DFT results

Within GGA-PBE, elpasolite Cs2NaYBr6 (Fm-3m) is found to have a K0 of 15 GPa.

La₄Ge₃ (No. 220) was studied in r²SCAN, where its density equals 6.20 g/cm³, its E_compound − E_competing phases equals -51 meV/atom, its E_coh equals 4.88 eV atom⁻¹ and its N(EF) equals 0.03 per eV per atom.

Lu₃O₄I (No. 63) was studied in r²SCAN, where its density equals 8.88 g/cm³, its E_compound − E_competing phases equals 34 meV/atom and its E_coh equals 6.67 eV atom⁻¹.

Within r2SCAN+U, CoPa2O6 (C2/m) is found to have a calculated smallest valence-to-conduction band separation at the same k-point of 2.96 eV.

La₂MnO₂Se₂ (No. 72) was studied in r²SCAN, where its net spin moment equals 0.00 μB per atom.

Within HSE, potassium cyanide (No. 9) is found to have a calculated smallest valence-to-conduction band separation at the same k-point of 6.90 eV.

Within r²SCAN, BaCu₅Sb₃ (No. 63) is found to have an E_form of -0.26 eV atom⁻¹.

ErYCl6 (P-3) was studied in r²SCAN (remark: 4f moments left out), where its net spin moment equals 0.00 μB per atom.

Within r²SCAN, BaAcPaTiO₆ (No. 146) is found to have a calculated VBM–CBM gap of 0.12 eV.

NaTi₂Cl₆ (No. 43) was studied in GGA-PBE, where its maximum on-site magnetic moment equals 1.13 μB, its magnetization equals 0.16 T, its magnitude of the spin polarisation of the Fermi-level density of states equals 100 % and its energy of the lowest non-ferromagnetic order relative to the ferromagnetic state equals 16 meV per magnetic atom.

Within r²SCAN, NaFeCuAs₂ (No. 119) is found to have a maximum on-site magnetic moment of 2.85 μB, a magnetization of 0.00 T, a magnitude of the spin polarisation of the Fermi-level density of states of 0.0 % and an energy of the lowest non-ferromagnetic order relative to the ferromagnetic state of -193.2 meV per magnetic atom.

Within a learned potential, at 300 K with vibrations, on a structure that the potential relaxed and DFT didn't, Cr₃Ir₄O₁₄ (No. 136) is found to have a vibrationally corrected equilibrium volume at 300 K (machine learning interatomic potential) of 10.17 Å3/atom.